r²SCAN on HSE06 geometries predicts that a pair made of tungsten substituting for hafnium and lanthanum substituting for hafnium in monoclinic HfO₂ (charge -2, spin 3/2, about C1 symmetry, nucleus: Hf with 7 O at 2.06 to 2.19 Å, 3.2 Å from the atom with the most spin) has a net spin on the atom (in its Voronoi cell) of 0.008 electrons. r²SCAN predicts that an O atom (bonded to 4 In; 3.01 Å from the defect) at an O vacancy holding two H (charge 0; as two H on metals; the missing O was bonded to 3 In; nearest metals In at 2.0 Å, In at 2.1 Å, In at 2.2 Å, In at 3.3 Å and Zn at 3.3 Å) in amorphous In-Zn oxide (In:Zn = 5:1) (remark: not checked against measurements; a learned potential made the glass; with the core hole its sign may differ) has an initial-state O 1s binding-energy shift (relative to its element's mean in the defect-free film) of 0.07 eV and an initial-state O 1s binding-energy shift (relative to the same atom without the defect) of 0.05 eV. r²SCAN predicts that an O atom (bonded to 2 Ga and 1 Zn; 3.09 Å from the defect) at interstitial H (charge +1; as a hydroxyl; nearest metals Ga at 2.5 Å, Zn at 2.6 Å, Zn at 2.9 Å, Zn at 2.9 Å and Zn at 3.0 Å) in gallium zinc oxide (amorphous, 1 Ga per 5 Zn) (remark: not checked against measurements; a learned potential made the glass; without the cell's charged background, about 0.2 eV higher per unit of positive charge; with the core hole its sign may differ) has an initial-state O 1s binding-energy shift (relative to its element's mean in the defect-free film) of 0.27 eV and an initial-state O 1s binding-energy shift (relative to the same atom without the defect) of 0.14 eV. r²SCAN gives a pair made of zirconium substituting for lanthanum and silicon substituting for lanthanum in hexagonal La₂O₃ in P3̄m1, No. 164 (charge +2) a Bader charge of O (one atom 0.9 Å from the defect's centre) of -1.54 e, a Bader charge of O (one atom 2.1 Å from the defect's centre) of -1.55 e, a Bader charge of O (mean over 2 atoms 2.6 Å from the defect's centre) of -1.37 e, a Bader charge of O (mean over 2 atoms 2.9 Å from the defect's centre, the lower in value of 2 sorts there) of -1.55 e, a Bader charge of O (mean over 2 atoms 2.9 Å from the defect's centre, the higher in value of 2 sorts there) of -1.41 e and a Bader charge of La (mean over 2 atoms 3.2 Å from the defect's centre) of 2.10 e. GGA-PBEsol predicts that randomly distributed Ir_W substitutional defects in W in Im3̄m, No. 229 (3.0 per 100 lattice sites) has a typical distance from Ir to the nearest Ir of 5.31 Å, a typical distance from Ir to the nearest W of 2.73 Å and a typical distance from W to the nearest W of 2.70 Å. r²SCAN predicts that a pair made of fluorine in an interstitial position and phosphorus substituting for nitrogen in α-GaN (charge -1, Cs symmetry, local vibrational mode: the 4th highest of 9, mostly of atoms other than the defect's F, in a phonon gap) (remark: the structure may be metastable in r2SCAN) has a share of the mode's kinetic energy (on an N 2.40 Å from the defect's F) of 0.68, a share of the mode's kinetic energy (on an N 2.33 Å from the defect's F) of 0.08, a share of the mode's kinetic energy (on a Ga 1.95 Å from the defect's F, the higher in share of 2 such) of 0.03 and a share of the mode's kinetic energy (on a Ga 1.95 Å from the defect's F, the lower in share of 2 such) of 0.03. LAK ΔSCF on r²SCAN geometries gives an In atom (with a share of the trapped electrons; neighbours O at 2.20, 2.22, 2.23 and 2.48 Å; nearest metal Ga at 2.67 Å; 2.86 Å from the defect) at interstitial H (charge -1; as a hydroxyl; nearest metals In at 2.5 Å, In at 2.5 Å, Zn at 2.9 Å, In at 2.9 Å and Zn at 3.0 Å) in amorphous In-Ga-Zn oxide (In:Ga:Zn = 2:1:3) (remark: not checked against measurements; a learned potential made the glass; metals trap two of the electrons, and in HSE06 such forms are almost never as stable as charge +1; includes a lasting rearrangement of the glass; without the cell's charged background, about 0.2 eV higher per unit of positive charge) a core-level In 3d binding-energy shift (relative to its element's mean in the defect-free film) of -0.04 eV. r²SCAN with HSE06 band edges predicts that Cd on In's site in InAl3P4 in P-43m (an ordered alloy) (remark: this method missed its lab check) has a highest stable charge of 0.00 e and a lowest stable charge of -1 e. HSE06 ΔSCF on r²SCAN geometries predicts that an O atom (neighbours In at 2.04 Å (which has 5 O), In at 2.06 Å (6 O), In at 2.07 Å (5 O); 2.57 Å from the defect) at an O vacancy holding one H (charge +1; as H on metal; the missing O was bonded to 4 In; nearest metals In at 2.1 Å, In at 2.1 Å, In at 2.4 Å, In at 2.5 Å and In at 3.5 Å) in amorphous In₂O₃ (remark: not checked against measurements; a learned potential made the glass; without the cell's charged background, about 0.2 eV higher per unit of positive charge) has a core-level O 1s binding-energy shift (relative to its element's mean in the defect-free film) of 0.03 eV. DLPNO-CCSD(T)/CBS//B3LYP-D4 plus ωB97M-V/SMD solvation with no outer waters and a literature proton hydration energy predicts that the protolytic equilibrium [Ge(H₂PO₄)₂(OH)₂(H₂O)] ⇌ [Ge(H₂PO₄)₂(OH)₃]⁻ + H⁺ in aqueous medium (ligand, in any protonation state: phosphate) (remark: the same calculation in ωB97M-V/SMD missed its lab check; the method's mean absolute error on like measurements is 4.4 log units) has a pKa at 25 °C of -2.9. r²SCAN on r²SCAN+rVV10 geometries gives a C atom (bonded to 2 F and C, and to Si of the surface) of intact adsorbed hexafluorobutadiene on bare (0001)-oriented β-Si₃N₄ surface (coverage 0.67 per nm²) (remark: the surface is metastable, as it has a lower form; at best metastable, as a reacted form is lower) a Bader charge of C (ground state) of 0.64 e, a Bader charge of C (with the core hole, counting its charge) of 0.12 e and an adsorbate's gain of Bader electrons with the core hole (which overstates the charge transfer) of 0.36. RPBE//rev-vdW-DF2 predicts that atomic I on Al-terminated RuAl(100) with 5.6 I per nm² preadsorbed (1.07 nm² cell) (remark: the same calculation in rev-vdW-DF2 missed its lab check on clean surfaces) has an adsorption energy (negative if bound) of -1.66 eV and a change in adsorption energy from the clean surface (positive if weaker) of 1.10 eV. r²SCAN on r²SCAN+rVV10 geometries gives a surface O atom (bonded to H and 2 Al, and to Al of the adsorbate; donating 2 H bonds to O; 0.1 Å above the adsorbate-free surface's top heavy atom) beside the adsorbed product of the step O-AlEt2* + O3 → O-AlEt(CH2CH2-OOOH)* (earlier: AlEt3 monomer binds at O-H and loses Et as C2H6) on hydroxylated α-Al2O3(0001), with 15.3 bridging OH per nm² (coverage 0.73 per nm²) (remark: the product may have lower forms) a Bader charge of O (ground state) of -1.55 e and a Bader charge of O (with the core hole, counting its charge) of -0.96 e. r²SCAN ΔSCF on r²SCAN+rVV10 geometries gives an O atom (in C3H9O4Si; bonded to C and Si; accepting an H bond from O) of the adsorbed product of the step O-SiMe2(OMe)* + O3 → O-SiMe(OMe)(OOOMe)* (earlier: SiMe2(OMe)2 binds at O-H and loses OMe as MeOH) on OH-terminated α-cristobalite SiO₂(101) bearing 4.9 single Si–OH groups per square nanometer (coverage 0.61 per nm²) (remark: its lab check passed, but had no case like this; the product may have lower forms) a core-level O 1s binding energy (from the vacuum level of the adsorbate-free surface, calibrated to one measured line) of 538.54 eV, a core-level O 1s binding-energy shift (relative to the substrate's own line) of 0.57 eV, an initial-state part of the O 1s shift (relative to the substrate's own line) of 0.43 eV and a final-state (screening) part of the O 1s shift (relative to the substrate's own line) of 0.14 eV. transition-state theory on HSE06-D3(BJ)//r²SCAN+rVV10 gives the reaction SiH3CH3(g) → SiH3* + CH3* (dissociative adsorption; SiH3 goes to the Sn atom and CH3 to the Ge atom) at neighbouring atoms of two dimers in one row (bare Ge and bare Sn) on otherwise H-covered Ge(001) with a (2×1) reconstruction (2.56 nm² cell) (remark: r2SCAN+rVV10 missed its lab check on barriers) a log10 of the rate of crossing the barrier in s⁻¹ (from the gas at 1 Torr, per free site, 300 °C) of -5.5, a log10 of the rate of crossing the barrier in s⁻¹ (from the gas at 1 Torr, per free site, 400 °C) of -4.5, a log10 of the rate of crossing the barrier in s⁻¹ (from the gas at 1 Torr, per free site, 500 °C) of -3.8, a log10 of the rate constant of crossing the barrier in s⁻¹ (from the adsorbed state, 300 °C) of 0.0, a log10 of the rate constant of crossing the barrier in s⁻¹ (from the adsorbed state, 400 °C) of 1.7 and a log10 of the rate constant of crossing the barrier in s⁻¹ (from the adsorbed state, 500 °C) of 3.0. ωB97M-V/SMD//B3LYP-D4 predicts that the second transition state in the aqueous cleavage of the Si-O bond of SiF3-OTi(OH)3 (a cluster model of a silicate of Ti) by H3PO4 (3 further explicit waters, etchant at 1 mol/L, associative path; at this point: 2 H transfers) has a Si-O Wiberg bond order (bond to the leaving group) of 0.65, an intrinsic atomic orbital charge on the central Si of 2.00 e and an intrinsic atomic orbital charge on the leaving O of -0.88 e. HISS gives V_O–2H complex near the interface of a-HfO₂ on a-Al₂O₃ (0.1 Å into the amorphous Al2O3 from interface 1) (remark: one site in one model; a lower structure may be missing; the passivant doesn't stay bonded at the defect; includes a wider rearrangement of the stack; not checked against measurements) a binding energy (positive if bound) relative to 2 free H atoms (Fermi level at the VBM of amorphous HfO2) of 11.81 eV and a binding energy (positive if bound) relative to 2 free H atoms (Fermi level at mid-gap of amorphous HfO2) of 5.46 eV. r²SCAN predicts that a Zn atom (with a share of the trapped electrons; neighbours O at 1.86 and 2.01 Å; H at 2.00 Å; nearest metal In at 2.57 Å; 2.0 Å from the defect) at an O vacancy holding one H (charge -1; as H on metal; the missing O was bonded to 1 In and 3 Zn; nearest metals Zn at 1.7 Å, Zn at 1.9 Å, Zn at 2.0 Å, In at 2.4 Å and Zn at 3.6 Å) in amorphous multicomponent oxide with In, Ga and Zn cations in a mole ratio of 1:1:4 (remark: such values missed their lab check; a learned potential made the glass; it may ionize in a larger cell; metals trap two of the electrons, and in HSE06 such forms are almost never as stable as charge +1; includes a lasting rearrangement of the glass) has a quadrupole coupling C_Q of ⁶⁷Zn of -29.1 MHz and a field-gradient asymmetry η of 0.71. (RPA+rSE)@PBEsol//r²SCAN+rVV10 gives the reaction HF(g) → HF(surface, split or whole) on rearranged bare monoclinic ZrO₂(001) after adsorption of 16.8 HF/nm² (1.07 nm² cell) (remark: not checked against measurements; a rebuilt layer, which a real surface needn't reach; rSE may overbind here) a mean reaction energy (from zero up to this coverage) of -1.51 eV. PBEsol on HSE06 geometries gives a pair made of titanium substituting for gallium and aluminum substituting for gallium in beta-Ga₂O₃ in C2/m, No. 12 (charge 0, spin 1/2, on the Ga site with 6 O at a mean 2.00 Å and the Ga site with 6 O at a mean 2.00 Å, about C1 symmetry) a net spin on all the Al atoms of 0.01 electrons, a net spin on all the Ga atoms of 0.12 electrons, a net spin on all the O atoms of 0.20 electrons and a net spin on all the Ti atoms of 0.68 electrons. HSE gives iron substituting for silicon in 3C-SiC in F4̄3m, No. 216 (3C polytype, charge +1, spin 1/2, about D2d symmetry, nucleus: C with 4 Si at 1.89 Å, 4.74 Å from the atom with the most spin, mean of 8 alike) (remark: the ground state is unsure; may be spin-contaminated) a principal ¹³C hyperfine value (smallest in size) of -0.83 MHz, a principal ¹³C hyperfine value (middle in size) of -0.94 MHz, a principal ¹³C hyperfine value (largest in size) of -4.35 MHz and a core-polarization part of the isotropic ¹³C hyperfine coupling of 1.57 MHz. PBEsol on r²SCAN geometries predicts that an extra Mn atom in hydrogenated amorphous silicon nitride (SiN:H) with 20% H (charge 0, mean over cells' lowest sites) (remark: not checked against measurements; the glass is a bond-switching model; the guest binds to a flaw of the glass in some cells) has a solution energy (against bulk Mn) of 1.45 eV and a solution energy (against a free Mn atom) of -3.10 eV. LDA + Kubo-Greenwood on PBEsol geometries gives randomly placed Ar atoms on Rh sites in Rh in Fm-3m (2.9 per 100 lattice sites, atoms at rest, averaged over directions) a residual resistivity of 11.6 μΩ cm and a residual resistivity per defect concentration of 4.0 μΩ cm per % of sites. optB88-vdW//rev-vdW-DF2 predicts that SiCl₄(ads) → SiCl₃(ads) + Cl(ads) on Mo₃Si(110) (Si termination, I precoverage 5.9 nm⁻²) (1.35 nm² cell) (remark: the same calculation in rev-vdW-DF2 missed its lab check on clean surfaces' barriers; the layer rearranges into a higher form than its reference, and a lower one may exist; DFT didn't follow the whole path) has an activation barrier from the adsorbed reactant of 2.70 eV and an energy of the transition state relative to the gas-phase reactant of 2.27 eV. HSE predicts that zirconium substituting for scandium in cubic Sc₂O₃ (on the Sc site with 6 O neighbours at a mean 2.12 Å, net spin 1 μB at charge 0 and 0 μB at charge -1) (remark: one charge is never the lowest (negative U); such values missed their lab check) has an emission width at 0 K (hole capture at charge -1) of 0.56 eV. HSE gives B on Si's site with added H near the interface of pseudomorphic Si0.75Ge0.25 on Si(001) (3.4 Å into the Si from interface 1) (remark: one site in one model; not checked against measurements) a binding energy (positive if bound) relative to interstitial H 6.8 Å into the Si (Fermi level at the VBM of Si0.75Ge0.25) of 0.88 eV, a binding energy (positive if bound) relative to interstitial H 6.8 Å into the Si (Fermi level at mid-gap of Si0.75Ge0.25) of 0.88 eV and a binding energy (positive if bound) relative to interstitial H 6.8 Å into the Si (Fermi level at the CBM of Si0.75Ge0.25) of 0.08 eV. ωB97M-V//ωB97X-D3(BJ) predicts that the reactant complex of the gas-phase abstraction Rh(EtCp)(CO)2 + CH3 → Rh(cyclo[C(CH2CH2)CHCHCHCH])(CO)2 + CH4 (doublet) (remark: not checked against measurements) has an enthalpy at 298 K relative to the separated reactants of -3.2 kJ/mol. DD-PBE0 on HSE06 geometries gives a pair made of zirconium substituting for aluminum and titanium substituting for aluminum in w-AlN (charge -1, spin 1/2, about Cs symmetry, nucleus: Ti with 4 N at 2.01 to 2.09 Å, part of the defect, 2.66 Å from the atom with the most spin) (remark: transition-metal guests' couplings missed their lab check; the ground state is unsure) an isotropic ⁴⁷Ti hyperfine coupling a of -7.20 MHz and an axial ⁴⁷Ti hyperfine coupling b (A∥ = a + 2b) of -7.14 MHz. r²SCAN+rVV10//rev-vdW-DF2 gives Cl transfer from adsorbed SiHCl₃ to the surface, leaving adsorbed SiHCl₂, on Si-terminated C54-TiSi₂(111) already bearing 4.4 CH₃CH(CH₃)O per square nanometer (1.36 nm² cell) (remark: the same calculation in rev-vdW-DF2 missed its lab check on clean surfaces' barriers; the surface itself rearranges; the layer rearranges into a higher form than its reference, and a lower one may exist; an adsorbed state may be short-lived; the layer has a lower arrangement that the search missed; counts from the reactant's rearranged layer; the search may have missed a lower arrangement of the layer; the barrier may be too low, as DFT didn't follow the whole path; a lower path may have been missed) a reverse activation barrier from the separately adsorbed products of 1.03 eV. r²SCAN with a full core hole predicts that an O atom (neighbours Ga at 1.85 Å (which has 4 O), Ga at 1.91 Å (4 O), Zn at 2.07 Å (4 O), Zn at 2.36 Å (5 O)) in amorphous Ga-Zn oxide (Ga:Zn = 2:1) (defect-free, quenched sample 3, 1 eV broadening, energy scale calibrated to ZnO's measured peak) (remark: such values missed their lab check; a learned potential made the glass) has an onset of the O K-edge absorption (where the cross-section reaches 0.25 Mb) of 532.82 eV, a centroid of the O K-edge absorption (over 528 to 548 eV) of 538.53 eV, a peak energy of the O K-edge absorption (1st of 2 peaks) of 534.5 eV and a peak energy of the O K-edge absorption (2nd of 2 peaks) of 543.1 eV. HSE06 on r²SCAN+rVV10 geometries predicts that substoichiometric polar Pca2_1 HfO₂ with uncompensated oxygen vacancies occupying 1.56% of the O sublattice (clamped to the polar phase's (001) plane at 0% biaxial strain, in its own lowest orientation, Hf32O63 cell) (remark: not checked against measurements) has an energy relative to the polar Pca21 film of 0.0 meV per formula unit. transition-state theory on RPBE with r²SCAN+rVV10's prefactor predicts that a single Bi adatom at an A step (with a square microfacet) of Os(0001) (remark: the same calculation in r2SCAN+rVV10 missed its lab check on barriers) has a rate per path of hopping along the step's foot (25 °C) of 2700 s⁻¹, a rate per path of hopping along the step's foot (100 °C) of 170000 s⁻¹, a rate per path of hopping along the step's foot (250 °C) of 1.9e+07 s⁻¹ and a rate per path of hopping along the step's foot (400 °C) of 2.6e+08 s⁻¹.